Simulation summary

[LDA] PtSSe/ZrS₂ van der Waals bilayer in AbC BcA stacking, upper PtSSe layer with Se facing ZrS₂, S facing vacuum and Pt in between, stacking written from the bottom layer up, anion sites capitalized, lattice mismatch fully accommodated by strain (remark: not checked against measurements): bilayer energy minus that of the AbC AbC stacking sequence = 38.36 meV per unit cell, distance from the top atomic plane of the lower layer to the bottom atomic plane of the upper layer = 2.936 Å, electrostatic potential offset between vacuum plateaus (top minus bottom) = -533.9 mV, interlayer shear mode of rigid layers = 13.4 cm⁻¹, rigid-layer breathing mode frequency = 34.9 cm⁻¹
[LDA] parallel bilayer of CdCl2 midway between AbC AbC and AbC BcA stacking, stacking sequence read from the bottom up, capital letters denote anions (remark: not checked against measurements): bilayer energy minus that of the AbC AbC stacking sequence = 11.27 meV per unit cell, distance from the top atomic plane of the lower layer to the bottom atomic plane of the upper layer = 2.980 Å